Relaxed structures from a DFT study of the etch step (*O)3Si(OSi(CH3)3) + HF(g) → (*O)2SiF(OSi(CH3)3) + *OH (HF breaking the Si-O back bond) on amorphous SiO2 with 2.1 OSiMe3 and 2.1 OH per nm²

They can include metastable forms, forms that only their symmetry keeps from distorting, and reference structures, such as a clean host or a free molecule. Many lattices were held, and may come from another functional. Learned potentials proposed many of the starting structures, and made any amorphous part.

A slab (9 C, 1 F, 37 H, 60 O and 32 Si atoms), relaxed in r2SCAN+rVV10 with the first 34 atoms held:
139
Lattice="12.0481 0 0 -0.1842 12.0409 0 0 0 27.5" pbc="T T F"
H 6.495 8.504 6
H 1.397 2.37 6.221
H 5.891 4.253 6.189
H 11.44 11.547 6.235
O 0.269 11.591 6.618
O 0.771 2.226 6.933
O 8.161 3.645 7.092
H 10.633 4.226 7.212
Si 6.606 3.958 7.436
Si 6.571 8.685 7.449
Si 0.771 0.764 7.654
O 7.192 10.182 7.743
H 2.94 4.14 7.884
Si 9.444 3.98 8.027
O 5.941 2.668 8.148
O 7.549 7.546 8.092
O 5.076 8.57 8.086
O 2.237 0.405 8.21
O 6.488 5.182 8.481
O 9.145 0.083 8.704
O 11.695 0.874 8.784
O 9.067 5.368 8.81
O 3.884 10.753 8.875
O 9.703 2.679 8.951
Si 7.654 6.183 8.968
Si 7.948 10.878 9
Si 3.326 0.06 9.347
Si 10.2 1.178 9.301
Si 4.285 9.267 9.312
O 8.806 9.659 9.647
O 2.968 8.441 9.835
O 6.863 11.426 10.101
O 5.329 9.28 10.562
O 2.308 11.819 10.685
Si 2.998 4.302 9.337
O 2.969 5.896 9.494
O 4.471 1.169 9.663
Si 5.363 2.524 9.675
O 4.374 3.754 9.985
O 1.793 3.605 10.178
O 7.345 6.422 10.544
Si 2.84 7.033 10.604
O 6.515 2.646 10.834
O 10.367 1.072 10.897
Si 9.22 9.475 11.204
O 1.415 6.812 11.362
O 10.725 9.98 11.418
O 11.73 3.272 11.609
O 4.134 7.039 11.596
O 9.067 3.145 11.734
Si 1.3 3.319 11.697
O 9.028 7.968 11.718
Si 7.123 11.484 11.7
Si 10.465 2.317 11.939
Si 4.973 8.409 11.916
O 7.954 0.865 12.024
Si 7.628 2.441 12.005
Si 7.678 7.093 11.978
Si 2.03 0.302 12.138
O 8.219 10.378 12.099
O 1.98 1.934 12.231
O 0.35 11.81 12.345
O 6.426 8.019 12.477
O 1.681 4.577 12.689
Si 11.497 10.539 12.718
O 5.88 11.308 12.722
Si 1.186 6.128 12.825
O 3.979 9.269 12.856
O 7.964 6.091 13.2
O 0.399 9.307 13.165
O 2.797 11.658 13.262
O 10.772 1.692 13.387
H 10.668 4.81 13.542
O 11.719 6.146 13.471
O 7.234 2.765 13.552
O 1.969 7.158 13.821
O 10.433 11.085 13.831
Si 3.398 10.311 13.949
F 10.078 4.233 14.007
Si 1.204 8.52 14.331
Si 10.362 0.553 14.443
Si 5.971 11.302 14.371
H 8.057 10.523 14.562
O 8.781 0.779 14.721
Si 7.502 1.784 14.841
Si 8.183 6.51 14.784
O 6.244 0.769 14.92
O 9.705 7.118 14.872
O 2.303 9.555 14.882
O 7.166 10.32 14.876
O 4.595 10.709 14.943
Si 11.238 6.697 14.999
H 7.148 8.537 15.09
O 7.125 7.593 15.313
O 0.078 8.022 15.375
H 1.792 3.571 15.587
H 8.336 4.404 15.577
O 11.209 0.682 15.792
O 7.969 5.27 15.776
O 11.528 5.576 16.089
O 7.631 2.638 16.185
H 4.61 3.275 16.219
H 0.419 2.715 16.299
H 2.561 6.36 16.442
H 10.274 9.734 16.371
C 1.236 3.409 16.517
H 5.415 4.816 16.58
H 1.152 10.745 16.857
C 5.151 3.837 16.989
H 8.911 10.702 16.965
H 1.919 2.925 17.223
Si 0.598 5.02 17.185
C 9.954 10.427 17.156
Si 11.056 11.924 17.259
C 1.981 6.254 17.365
H 1.602 0.307 17.549
Si 6.673 2.925 17.537
H 5.611 0.679 17.579
H 1.608 7.242 17.649
C 0.774 11.464 17.59
H 4.464 3.988 17.828
H 2.677 5.927 18.144
H 9.972 9.874 18.101
H 9.612 1.447 18.227
C 6.235 1.264 18.261
H 8.051 4.831 18.272
H 7.13 0.674 18.486
C 10.596 1.076 18.529
H 11.26 1.938 18.637
H 0.884 11.015 18.582
C 7.687 3.912 18.737
H 10.83 4.227 18.659
C 11.733 4.828 18.792
H 8.545 3.343 19.106
H 5.681 1.387 19.197
H 11.424 5.805 19.176
H 10.494 0.604 19.512
H 7.079 4.186 19.605
H 0.302 4.349 19.56

A slab (9 C, 1 F, 37 H, 60 O and 32 Si atoms), relaxed in r2SCAN+rVV10 with the first 34 atoms held:
139
Lattice="12.0481 0 0 -0.1842 12.0409 0 0 0 27.5" pbc="T T F"
H 6.495 8.504 6
H 1.397 2.37 6.221
H 5.891 4.253 6.189
H 11.44 11.547 6.235
O 0.269 11.591 6.618
O 0.771 2.226 6.933
O 8.161 3.645 7.092
H 10.633 4.226 7.212
Si 6.606 3.958 7.436
Si 6.571 8.685 7.449
Si 0.771 0.764 7.654
O 7.192 10.182 7.743
H 2.94 4.14 7.884
Si 9.444 3.98 8.027
O 5.941 2.668 8.148
O 7.549 7.546 8.092
O 5.076 8.57 8.086
O 2.237 0.405 8.21
O 6.488 5.182 8.481
O 9.145 0.083 8.704
O 11.695 0.874 8.784
O 9.067 5.368 8.81
O 3.884 10.753 8.875
O 9.703 2.679 8.951
Si 7.654 6.183 8.968
Si 7.948 10.878 9
Si 3.326 0.06 9.347
Si 10.2 1.178 9.301
Si 4.285 9.267 9.312
O 8.806 9.659 9.647
O 2.968 8.441 9.835
O 6.863 11.426 10.101
O 5.329 9.28 10.562
O 2.308 11.819 10.685
Si 2.986 4.282 9.335
O 2.892 5.87 9.506
O 4.457 1.173 9.654
Si 5.343 2.524 9.656
O 4.382 3.773 9.975
O 1.814 3.514 10.149
O 7.384 6.423 10.553
Si 2.899 7.028 10.602
O 6.502 2.596 10.791
O 10.268 1.051 10.908
Si 9.202 9.505 11.208
O 11.695 3.159 11.435
O 1.542 6.971 11.444
O 4.266 6.966 11.488
O 10.651 10.114 11.483
O 8.982 3.16 11.741
Si 1.243 3.27 11.651
O 9.097 7.976 11.707
Si 7.067 11.462 11.708
Si 10.393 2.347 11.892
Si 5.034 8.35 11.887
Si 7.559 2.419 11.998
Si 7.755 7.079 11.98
Si 1.992 0.26 12.149
O 7.883 0.837 12.121
O 8.133 10.324 12.103
O 1.935 1.899 12.246
O 11.313 5.909 12.36
H 10.728 6.676 12.382
O 0.313 11.792 12.449
O 6.481 7.967 12.495
O 1.502 4.585 12.597
Si 0.844 6.093 12.617
O 5.8 11.238 12.692
O 3.985 9.125 12.835
Si 11.297 10.666 12.861
O 8.17 6.091 13.179
O 2.754 11.531 13.227
O 10.641 1.902 13.412
O 7.031 2.8 13.483
O -0.09 9.346 13.506
O 10.188 11.354 13.849
Si 3.313 10.15 13.894
O 1.137 6.974 13.957
Si 5.871 11.215 14.342
Si 10.21 0.811 14.515
Si 0.833 8.475 14.51
H 7.961 10.41 14.48
H 4.548 4.291 14.741
O 2.189 9.337 14.719
Si 7.235 1.887 14.83
Si 8.454 6.346 14.778
O 6.139 0.696 14.858
O 8.676 1.149 14.939
H 4.034 2.602 14.875
O 7.087 10.265 14.868
O 4.498 10.588 14.904
O 9.881 7.138 14.954
H 7.107 8.138 15.183
C 4.215 3.52 15.444
O 7.243 7.211 15.427
O 8.635 4.963 15.57
O 11.165 0.898 15.787
H 7.916 4.334 15.751
H 3.254 3.846 15.856
O 0.026 8.307 15.896
O 6.942 2.862 16.083
Si 10.827 7.336 16.266
F 11.428 5.926 16.67
Si 5.459 3.258 16.801
H 6.117 5.629 17.107
H 4.793 0.938 17.342
Si 11.067 0.995 17.445
H 9.346 2.764 17.508
H 10.958 3.475 17.495
O 10.036 7.965 17.496
H 8.758 11.787 17.596
H 1.405 1.569 17.655
H 10.134 10.681 17.731
C 5.763 4.819 17.753
H 0.989 11.86 17.751
C 4.983 1.85 17.914
C 10.363 2.65 17.899
H 6.989 7.911 17.948
C 9.76 11.667 18.024
C 0.76 0.784 18.06
H 4.835 5.157 18.225
H 8.803 5.304 18.28
H 4.071 2.088 18.472
H 6.502 4.668 18.545
H 7.6 9.459 18.546
H 5.771 1.639 18.643
C 7.54 8.388 18.763
Si 9.237 7.654 18.92
H 10.312 2.774 18.986
H 9.653 11.677 19.113
H 0.812 0.836 19.151
C 9.194 5.812 19.166
H 10.199 5.42 19.345
H 6.963 8.262 19.684
H 8.569 5.539 20.023
H 10.321 9.533 20.119
C 10.211 8.458 20.286
H 11.214 8.026 20.355
H 9.721 8.318 21.254

A slab (9 C, 1 F, 37 H, 60 O and 32 Si atoms), relaxed in r2SCAN+rVV10 with the first 34 atoms held:
139
Lattice="12.0481 0 0 -0.1842 12.0409 0 0 0 27.5" pbc="T T F"
H 6.495 8.504 6
H 1.397 2.37 6.221
H 5.891 4.253 6.189
H 11.44 11.547 6.235
O 0.269 11.591 6.618
O 0.771 2.226 6.933
O 8.161 3.645 7.092
H 10.633 4.226 7.212
Si 6.606 3.958 7.436
Si 6.571 8.685 7.449
Si 0.771 0.764 7.654
O 7.192 10.182 7.743
H 2.94 4.14 7.884
Si 9.444 3.98 8.027
O 5.941 2.668 8.148
O 7.549 7.546 8.092
O 5.076 8.57 8.086
O 2.237 0.405 8.21
O 6.488 5.182 8.481
O 9.145 0.083 8.704
O 11.695 0.874 8.784
O 9.067 5.368 8.81
O 3.884 10.753 8.875
O 9.703 2.679 8.951
Si 7.654 6.183 8.968
Si 7.948 10.878 9
Si 3.326 0.06 9.347
Si 10.2 1.178 9.301
Si 4.285 9.267 9.312
O 8.806 9.659 9.647
O 2.968 8.441 9.835
O 6.863 11.426 10.101
O 5.329 9.28 10.562
O 2.308 11.819 10.685
Si 3.013 4.297 9.332
O 3.015 5.895 9.456
O 4.474 1.162 9.661
Si 5.365 2.515 9.668
O 4.382 3.745 9.992
O 1.802 3.61 10.168
O 7.324 6.439 10.531
Si 2.86 7.02 10.574
O 6.538 2.618 10.8
O 10.341 1.088 10.907
Si 9.207 9.473 11.208
O 1.421 6.793 11.288
O 10.692 10.02 11.448
O 11.735 3.254 11.574
O 4.148 7.022 11.574
Si 1.302 3.32 11.686
O 9.02 7.964 11.721
Si 7.105 11.474 11.702
O 9.048 3.16 11.792
Si 10.458 2.341 11.943
Si 4.975 8.394 11.911
Si 7.608 2.428 12.006
Si 7.677 7.077 11.97
Si 2.018 0.299 12.139
O 7.939 0.849 12.07
O 8.185 10.353 12.102
O 1.985 1.933 12.225
O 0.327 11.836 12.365
O 6.418 7.985 12.506
O 1.682 4.584 12.666
O 5.852 11.262 12.701
Si 1.165 6.134 12.753
O 3.961 9.242 12.844
Si 11.419 10.611 12.763
O 7.983 6.005 13.122
O 11.697 6.199 13.329
O 0.262 9.363 13.282
O 2.774 11.63 13.26
O 10.727 1.806 13.436
O 7.103 2.769 13.509
O 1.941 7.187 13.741
O 10.316 11.219 13.809
Si 3.371 10.277 13.941
Si 1.155 8.504 14.323
Si 5.954 11.223 14.35
H 7.99 10.283 14.398
Si 10.286 0.668 14.494
H 4.435 3.285 14.689
Si 8.318 6.22 14.717
Si 7.346 1.833 14.835
O 9.718 7.056 14.816
O 7.137 10.23 14.849
O 6.205 0.695 14.879
O 8.739 1.006 14.858
H 5.265 4.838 14.898
Si 11.246 6.577 14.871
O 2.271 9.523 14.871
O 4.572 10.652 14.936
H 6.996 7.975 15.249
H 1.726 3.366 15.365
C 4.707 4.054 15.42
O 8.64 4.83 15.43
O 0.079 7.902 15.387
O 7.131 7.039 15.45
H 8.006 4.161 15.741
O 11.167 0.709 15.823
H 3.782 4.5 15.79
O 11.589 5.392 15.866
O 7.141 2.763 16.137
H 0.423 2.484 16.161
C 1.231 3.198 16.328
H 2.497 6.268 16.33
H 10.102 9.777 16.263
H 1.09 10.731 16.725
Si 5.703 3.351 16.823
H 4.43 1.225 16.947
H 8.804 10.809 16.881
H 1.965 2.733 16.995
Si 0.593 4.8 17.012
H -0.109 8.195 17.068
C 9.822 10.454 17.076
C 2.012 5.984 17.269
Si 11.002 11.881 17.256
H 6.71 5.5 17.527
C 0.709 11.353 17.539
H 1.548 0.187 17.618
C 4.846 1.935 17.666
H 1.697 6.893 17.785
H 2.774 5.501 17.892
C 6.233 4.654 18.028
F 11.816 8.227 18.001
H 9.799 9.858 17.992
H 5.537 1.391 18.317
H 4.028 2.303 18.294
H 9.643 1.424 18.361
H 10.738 4.047 18.387
H 0.797 10.772 18.461
C 10.616 0.984 18.602
C 11.651 4.62 18.57
H 5.367 5.042 18.574
H 11.325 1.8 18.756
H 6.935 4.249 18.764
H 11.361 5.612 18.93
H 0.165 4.124 19.367
H 10.515 0.446 19.55

A slab (9 C, 1 F, 37 H, 60 O and 32 Si atoms), relaxed in r2SCAN+rVV10 with the first 34 atoms held:
139
Lattice="12.0481 0 0 -0.1842 12.0409 0 0 0 27.5" pbc="T T F"
H 6.495 8.504 6
H 1.397 2.37 6.221
H 5.891 4.253 6.189
H 11.44 11.547 6.235
O 0.269 11.591 6.618
O 0.771 2.226 6.933
O 8.161 3.645 7.092
H 10.633 4.226 7.212
Si 6.606 3.958 7.436
Si 6.571 8.685 7.449
Si 0.771 0.764 7.654
O 7.192 10.182 7.743
H 2.94 4.14 7.884
Si 9.444 3.98 8.027
O 5.941 2.668 8.148
O 7.549 7.546 8.092
O 5.076 8.57 8.086
O 2.237 0.405 8.21
O 6.488 5.182 8.481
O 9.145 0.083 8.704
O 11.695 0.874 8.784
O 9.067 5.368 8.81
O 3.884 10.753 8.875
O 9.703 2.679 8.951
Si 7.654 6.183 8.968
Si 7.948 10.878 9
Si 3.326 0.06 9.347
Si 10.2 1.178 9.301
Si 4.285 9.267 9.312
O 8.806 9.659 9.647
O 2.968 8.441 9.835
O 6.863 11.426 10.101
O 5.329 9.28 10.562
O 2.308 11.819 10.685
Si 3.012 4.297 9.331
O 3.012 5.894 9.453
O 4.473 1.162 9.66
Si 5.363 2.515 9.667
O 4.382 3.747 9.991
O 1.803 3.6 10.16
O 7.323 6.44 10.529
Si 2.851 7.018 10.571
O 6.533 2.617 10.802
O 10.333 1.091 10.907
Si 9.208 9.482 11.21
O 1.405 6.787 11.273
O 10.687 10.031 11.471
O 11.73 3.257 11.556
O 4.142 7.019 11.57
Si 1.298 3.317 11.678
O 9.02 7.972 11.719
Si 7.101 11.478 11.702
O 9.037 3.166 11.792
Si 10.451 2.351 11.935
Si 4.969 8.39 11.908
Si 7.6 2.432 12.011
Si 7.679 7.086 11.96
Si 2.016 0.295 12.141
O 7.933 0.852 12.079
O 8.18 10.357 12.104
O 1.978 1.929 12.221
O 0.327 11.831 12.374
O 6.415 7.978 12.504
O 1.678 4.583 12.651
Si 1.152 6.13 12.743
O 5.847 11.266 12.7
O 3.964 9.238 12.844
Si 11.41 10.62 12.792
O 8.005 6.013 13.11
O 11.682 6.176 13.325
O 0.227 9.369 13.338
O 2.77 11.621 13.262
O 10.723 1.83 13.431
O 7.09 2.774 13.515
O 1.935 7.191 13.712
O 10.314 11.252 13.833
Si 3.364 10.265 13.944
Si 1.141 8.481 14.346
Si 5.95 11.222 14.348
H 7.985 10.294 14.363
Si 10.291 0.708 14.507
Si 8.307 6.227 14.702
Si 7.335 1.841 14.843
O 7.145 10.235 14.839
O 6.209 0.691 14.884
O 8.744 1.04 14.877
Si 11.264 6.543 14.88
O 9.721 7.052 14.874
O 2.27 9.504 14.872
O 4.57 10.647 14.934
H 4.334 3.823 15.101
H 6.974 8.008 15.152
O 8.588 4.845 15.438
O 7.147 7.096 15.423
O 0.105 7.828 15.401
H 5.381 5.204 15.487
H 7.945 4.17 15.718
O 11.19 0.79 15.826
O 11.551 5.292 15.812
C 4.784 4.395 15.92
O 7.125 2.772 16.14
H 10.619 9.717 16.142
H 3.971 4.868 16.48
H 0.628 2.595 16.556
H 1.976 3.733 16.637
H 1.383 11.042 16.585
H 4.397 1.295 16.825
H 9.385 7.556 16.753
H 9.169 10.517 16.779
Si 5.803 3.324 17.045
C 10.231 10.319 16.968
C 1.071 3.397 17.152
Si 11.185 11.895 17.204
Si 11.915 4.798 17.359
C 0.954 11.589 17.428
H 1.688 0.487 17.534
H 9.861 3.453 17.62
C 4.845 1.854 17.651
F 9.422 7.39 17.671
H 1.561 6.563 17.776
H 10.286 9.702 17.869
H 7.095 5.177 18.041
H 1.373 2.979 18.118
H 5.479 1.166 18.218
C 10.34 4.263 18.178
H 9.645 5.103 18.219
H 4.036 2.184 18.311
C 0.649 6.217 18.273
H -0.04 7.063 18.342
H 1.134 10.993 18.329
C 6.555 4.306 18.424
H 9.634 1.072 18.49
C 10.675 0.781 18.656
H 11.246 1.686 18.872
H 7.261 3.704 19.005
H 5.781 4.67 19.106
H 10.518 3.916 19.2
H 0.916 5.917 19.291
H 10.705 0.144 19.546

A slab (9 C, 1 F, 37 H, 60 O and 32 Si atoms), relaxed in r2SCAN+rVV10 with the first 34 atoms held:
139
Lattice="12.0481 0 0 -0.1842 12.0409 0 0 0 27.5" pbc="T T F"
H 6.495 8.504 6
H 1.397 2.37 6.221
H 5.891 4.253 6.189
H 11.44 11.547 6.235
O 0.269 11.591 6.618
O 0.771 2.226 6.933
O 8.161 3.645 7.092
H 10.633 4.226 7.212
Si 6.606 3.958 7.436
Si 6.571 8.685 7.449
Si 0.771 0.764 7.654
O 7.192 10.182 7.743
H 2.94 4.14 7.884
Si 9.444 3.98 8.027
O 5.941 2.668 8.148
O 7.549 7.546 8.092
O 5.076 8.57 8.086
O 2.237 0.405 8.21
O 6.488 5.182 8.481
O 9.145 0.083 8.704
O 11.695 0.874 8.784
O 9.067 5.368 8.81
O 3.884 10.753 8.875
O 9.703 2.679 8.951
Si 7.654 6.183 8.968
Si 7.948 10.878 9
Si 3.326 0.06 9.347
Si 10.2 1.178 9.301
Si 4.285 9.267 9.312
O 8.806 9.659 9.647
O 2.968 8.441 9.835
O 6.863 11.426 10.101
O 5.329 9.28 10.562
O 2.308 11.819 10.685
Si 2.998 4.301 9.338
O 2.967 5.895 9.491
O 4.471 1.168 9.663
Si 5.363 2.523 9.673
O 4.375 3.755 9.985
O 1.794 3.603 10.178
O 7.344 6.422 10.544
Si 2.842 7.032 10.603
O 6.515 2.64 10.831
O 10.364 1.069 10.897
Si 9.223 9.474 11.203
O 1.419 6.811 11.365
O 10.727 9.979 11.42
O 11.728 3.267 11.604
O 4.139 7.035 11.59
O 9.064 3.138 11.728
Si 1.298 3.315 11.697
O 9.029 7.966 11.715
Si 7.121 11.479 11.699
Si 10.464 2.315 11.939
Si 4.973 8.407 11.915
O 7.945 0.859 12.039
Si 7.625 2.437 12.005
Si 7.679 7.093 11.977
Si 2.031 0.297 12.142
O 8.22 10.376 12.098
O 1.976 1.929 12.232
O 0.355 11.799 12.358
O 6.427 8.02 12.477
O 1.68 4.574 12.689
Si 11.489 10.536 12.728
O 5.875 11.288 12.712
Si 1.192 6.127 12.827
O 3.973 9.262 12.854
O 7.966 6.093 13.201
O 0.378 9.299 13.187
O 2.805 11.657 13.264
O 10.774 1.688 13.385
O 7.228 2.773 13.547
H 10.686 4.823 13.525
O 11.725 6.149 13.472
O 1.975 7.157 13.823
O 10.412 11.088 13.827
Si 3.4 10.307 13.949
F 10.091 4.231 13.967
Si 1.205 8.514 14.341
Si 10.357 0.557 14.448
Si 5.974 11.29 14.359
H 8.057 10.485 14.491
O 8.785 0.813 14.746
Si 7.485 1.792 14.839
Si 8.199 6.514 14.781
O 6.239 0.761 14.893
O 9.714 7.138 14.855
O 2.302 9.556 14.883
O 7.18 10.319 14.862
O 4.603 10.694 14.94
Si 11.24 6.695 15
H 7.15 8.53 15.1
O 7.133 7.585 15.321
O 0.095 8.003 15.396
H 1.787 3.58 15.642
H 8.373 4.405 15.56
O 11.221 0.667 15.788
O 8.016 5.271 15.776
H 4.604 3.469 15.925
O 11.501 5.558 16.079
O 7.563 2.646 16.186
H 0.413 2.682 16.293
H 5.435 4.969 16.384
H 10.237 9.738 16.373
C 1.204 3.391 16.551
H 2.503 6.342 16.599
C 5.09 3.999 16.751
H 1.117 10.699 16.906
H 8.884 10.716 16.97
Si 0.516 4.98 17.219
C 9.925 10.433 17.159
H 1.875 2.91 17.27
Si 11.039 11.921 17.262
H 5.245 0.864 17.438
Si 6.504 3.01 17.439
H 4.328 4.173 17.517
C 1.882 6.216 17.491
H 1.593 0.264 17.577
C 0.746 11.436 17.622
H 1.491 7.197 17.772
C 5.894 1.394 18.14
H 9.942 9.88 18.104
H 9.632 1.525 18.16
H 7.924 4.84 18.281
H 2.542 5.878 18.298
H 6.725 0.729 18.395
C 10.575 1.092 18.51
H 10.664 4.17 18.575
H 0.832 10.999 18.622
H 11.279 1.913 18.67
C 7.474 3.944 18.714
C 11.565 4.757 18.77
H 5.324 1.57 19.059
H 8.269 3.326 19.143
H 11.246 5.729 19.158
H 10.389 0.616 19.478
H 6.821 4.253 19.536
H 0.087 4.255 19.558

A slab (9 C, 1 F, 37 H, 60 O and 32 Si atoms), relaxed in r2SCAN+rVV10 with the first 34 atoms held:
139
Lattice="12.0481 0 0 -0.1842 12.0409 0 0 0 27.5" pbc="T T F"
H 6.495 8.504 6
H 1.397 2.37 6.221
H 5.891 4.253 6.189
H 11.44 11.547 6.235
O 0.269 11.591 6.618
O 0.771 2.226 6.933
O 8.161 3.645 7.092
H 10.633 4.226 7.212
Si 6.606 3.958 7.436
Si 6.571 8.685 7.449
Si 0.771 0.764 7.654
O 7.192 10.182 7.743
H 2.94 4.14 7.884
Si 9.444 3.98 8.027
O 5.941 2.668 8.148
O 7.549 7.546 8.092
O 5.076 8.57 8.086
O 2.237 0.405 8.21
O 6.488 5.182 8.481
O 9.145 0.083 8.704
O 11.695 0.874 8.784
O 9.067 5.368 8.81
O 3.884 10.753 8.875
O 9.703 2.679 8.951
Si 7.654 6.183 8.968
Si 7.948 10.878 9
Si 3.326 0.06 9.347
Si 10.2 1.178 9.301
Si 4.285 9.267 9.312
O 8.806 9.659 9.647
O 2.968 8.441 9.835
O 6.863 11.426 10.101
O 5.329 9.28 10.562
O 2.308 11.819 10.685
Si 3.014 4.298 9.331
O 3.021 5.895 9.452
O 4.474 1.162 9.661
Si 5.365 2.515 9.669
O 4.382 3.745 9.992
O 1.803 3.611 10.166
O 7.323 6.433 10.533
Si 2.858 7.018 10.571
O 6.532 2.62 10.809
O 10.334 1.087 10.906
Si 9.205 9.47 11.209
O 1.417 6.787 11.277
O 10.691 10.014 11.451
O 11.734 3.25 11.565
O 4.145 7.021 11.572
Si 1.301 3.32 11.683
O 9.012 7.962 11.723
Si 7.105 11.475 11.701
O 9.045 3.162 11.794
Si 10.455 2.342 11.938
Si 4.968 8.396 11.91
Si 7.606 2.431 12.013
Si 7.667 7.077 11.971
Si 2.015 0.3 12.138
O 7.934 0.85 12.077
O 8.187 10.357 12.104
O 1.985 1.935 12.224
O 0.32 11.845 12.353
O 6.414 7.993 12.5
O 1.675 4.584 12.663
Si 1.156 6.135 12.745
O 5.85 11.262 12.699
O 3.954 9.246 12.839
Si 11.429 10.608 12.759
O 7.957 6.013 13.139
O 11.681 6.2 13.304
O 0.289 9.374 13.268
O 2.762 11.628 13.265
O 10.723 1.81 13.432
O 7.117 2.77 13.527
O 1.941 7.182 13.729
O 10.332 11.215 13.815
Si 3.362 10.272 13.943
Si 1.152 8.494 14.325
Si 5.95 11.22 14.346
H 7.981 10.278 14.359
Si 10.299 0.666 14.488
Si 8.275 6.303 14.728
Si 7.357 1.82 14.843
Si 11.227 6.607 14.841
O 9.7 7.094 14.795
O 7.143 10.231 14.839
O 6.213 0.689 14.883
O 8.751 0.987 14.861
O 2.273 9.511 14.878
O 4.57 10.651 14.932
H 7.015 8.135 15.175
H 4.482 3.963 15.309
O 7.116 7.201 15.408
O 0.073 7.891 15.363
O 8.53 4.953 15.543
H 7.906 4.226 15.695
O 11.196 0.729 15.811
O 11.528 5.375 15.808
H 1.925 3.535 15.956
H 5.407 5.317 15.987
O 7.182 2.743 16.148
C 4.863 4.401 16.238
H 10.412 9.705 16.286
H 0.508 2.577 16.389
C 1.194 3.347 16.75
H 3.999 4.691 16.845
H 8.991 10.609 16.833
H 1.209 10.824 16.802
H 4.393 1.276 16.859
H 2.203 6.464 16.916
C 10.035 10.372 17.066
Si 5.924 3.204 17.181
Si 0.291 4.911 17.169
Si 11.07 11.908 17.244
H 1.604 0.366 17.557
H 1.739 2.948 17.612
C 0.805 11.502 17.56
C 4.971 1.692 17.688
C 1.48 6.238 17.706
H 0.967 7.169 17.961
H 10.034 9.807 18.004
H 5.634 0.905 18.062
H 10.287 3.946 18.108
H 9.587 1.364 18.299
H 7.41 4.832 18.265
H 4.275 1.944 18.495
C 11.042 4.643 18.488
H 0.928 11.019 18.534
C 10.57 0.968 18.575
C 6.764 4.019 18.615
H 2.045 5.911 18.586
H 10.55 5.588 18.739
H 11.235 1.815 18.763
H 7.376 3.317 19.188
H 6.033 4.453 19.305
H 11.513 4.239 19.392
H 10.453 0.429 19.52
H 9.775 3.741 20.042
F 9.353 3.346 20.769

A slab (9 C, 1 F, 37 H, 60 O and 32 Si atoms), relaxed in r2SCAN+rVV10 with the first 34 atoms held:
139
Lattice="12.0481 0 0 -0.1842 12.0409 0 0 0 27.5" pbc="T T F"
H 6.495 8.504 6
H 1.397 2.37 6.221
H 5.891 4.253 6.189
H 11.44 11.547 6.235
O 0.269 11.591 6.618
O 0.771 2.226 6.933
O 8.161 3.645 7.092
H 10.633 4.226 7.212
Si 6.606 3.958 7.436
Si 6.571 8.685 7.449
Si 0.771 0.764 7.654
O 7.192 10.182 7.743
H 2.94 4.14 7.884
Si 9.444 3.98 8.027
O 5.941 2.668 8.148
O 7.549 7.546 8.092
O 5.076 8.57 8.086
O 2.237 0.405 8.21
O 6.488 5.182 8.481
O 9.145 0.083 8.704
O 11.695 0.874 8.784
O 9.067 5.368 8.81
O 3.884 10.753 8.875
O 9.703 2.679 8.951
Si 7.654 6.183 8.968
Si 7.948 10.878 9
Si 3.326 0.06 9.347
Si 10.2 1.178 9.301
Si 4.285 9.267 9.312
O 8.806 9.659 9.647
O 2.968 8.441 9.835
O 6.863 11.426 10.101
O 5.329 9.28 10.562
O 2.308 11.819 10.685
Si 2.988 4.284 9.335
O 2.897 5.872 9.504
O 4.456 1.173 9.653
Si 5.343 2.523 9.654
O 4.383 3.772 9.975
O 1.815 3.52 10.151
O 7.385 6.424 10.552
Si 2.901 7.028 10.601
O 6.505 2.593 10.785
O 10.269 1.051 10.908
Si 9.2 9.506 11.209
O 11.696 3.158 11.431
O 1.544 6.97 11.442
O 4.268 6.966 11.488
O 10.648 10.118 11.486
O 8.983 3.161 11.734
Si 1.242 3.272 11.651
O 9.098 7.977 11.706
Si 7.066 11.463 11.709
Si 10.393 2.348 11.891
Si 5.035 8.35 11.888
Si 7.562 2.419 11.991
Si 7.757 7.078 11.98
Si 1.989 0.262 12.147
O 7.885 0.837 12.12
O 8.129 10.322 12.103
O 1.937 1.902 12.244
O 11.309 5.913 12.346
H 10.724 6.681 12.365
O 0.308 11.8 12.448
O 6.482 7.963 12.497
O 1.495 4.586 12.6
Si 0.838 6.096 12.613
O 5.798 11.242 12.69
O 3.987 9.125 12.837
Si 11.29 10.676 12.863
O 8.176 6.087 13.175
O 2.748 11.529 13.225
O 10.639 1.91 13.414
O 7.029 2.807 13.472
O -0.096 9.36 13.515
O 10.176 11.365 13.846
Si 3.313 10.152 13.893
O 1.125 6.979 13.954
Si 5.868 11.223 14.341
H 4.279 3.383 14.402
Si 10.202 0.823 14.518
Si 0.829 8.481 14.509
H 7.96 10.425 14.488
H 5.08 4.943 14.641
O 2.189 9.336 14.717
O 6.134 0.708 14.847
Si 7.225 1.902 14.824
Si 8.471 6.332 14.774
O 8.67 1.172 14.943
O 9.891 7.134 14.948
O 7.084 10.276 14.869
O 4.496 10.596 14.904
C 4.503 4.158 15.142
H 7.107 8.106 15.187
O 7.254 7.182 15.434
H 3.549 4.597 15.456
O 8.667 4.946 15.558
H 7.952 4.314 15.743
O 11.16 0.902 15.788
O 0.029 8.312 15.9
O 6.914 2.888 16.066
Si 10.827 7.343 16.266
Si 5.42 3.481 16.611
H 4.225 1.312 16.685
F 11.425 5.937 16.687
Si 11.129 0.778 17.446
C 4.494 2.084 17.411
H 6.381 5.635 17.351
O 10.024 7.985 17.482
H 9.625 10.72 17.493
H 0.603 11.037 17.515
H 8.745 0.096 17.569
H 1.545 0.594 17.588
H 9.979 2.935 17.786
H 11.725 3.157 17.785
C 5.827 4.82 17.826
C 0.695 0.002 17.94
H 3.57 2.458 17.865
H 6.994 7.955 17.923
C 9.513 11.723 17.919
C 10.923 2.494 18.124
H 5.085 1.612 18.202
H 4.906 5.245 18.236
H 8.779 5.323 18.274
H 7.58 9.473 18.614
H 6.422 4.439 18.661
C 7.532 8.391 18.769
Si 9.235 7.666 18.91
H 9.444 11.614 19.006
H 0.595 11.952 19.027
C 9.203 5.822 19.15
H 10.919 2.498 19.219
H 10.213 5.426 19.292
H 6.947 8.207 19.675
H 8.603 5.544 20.022
H 10.303 9.567 20.084
H 11.217 8.076 20.336
C 10.208 8.493 20.265
H 9.723 8.359 21.237
